DFT results

Formula  Symmetry  Method  Remark  Result  experiment
Bi2SiTe4  R-3m, no. 166  HSE06  -  calculated minimum direct band gap 0.83 eV; calculated electronic band gap Eg with SOC included 0.00 eV  -
Bi2Te3  P21/m, no. 11  HSE06  -  calculated minimum direct band gap 1.27 eV  Bi2Te3 (R-3m): smallest direct gap = 0.18 eV
CuTb3GeSe7  P63, no. 173  HSE06  4f levels left out  calculated minimum direct band gap 2.11 eV  -
Rb2SiAs2  Ibam, no. 72  HSE06  -  calculated minimum direct band gap 2.18 eV  -
Mg2HgZn2Se5  I-4m2  HSE06  -  calculated minimum direct band gap 1.92 eV; calculated electronic band gap Eg with SOC included 1.80 eV  -
In2CuS3I  P1, no. 1  HSE06  -  calculated minimum direct band gap 1.91 eV; calculated electronic band gap Eg with SOC included 1.90 eV; mass density 4.49 g/cm3; energy relative to the most stable decomposition products 71 meV per atom  -
Mg2SiO4  Fd-3m, no. 227  HSE06  -  calculated minimum direct band gap 7.04 eV  Mg2SiO4 (forsterite, olivine, Pnma): band gap = 8.8 eV (approximate)
cubic CdO2  Pa-3  HSE06  -  calculated minimum direct band gap 3.08 eV; calculated electronic band gap Eg with SOC included 3.06 eV; mass density 6.38 g/cm3; energy relative to the most stable decomposition products 177 meV per atom  -